Calculated properties

PBEsol gives orthorhombic Ga$_2$SiO$_5$ in No. 58 an isotropic aggregate V$_S$ of 3.907 km/s and a Debye temperature from elastic wave velocities of 571.4 K.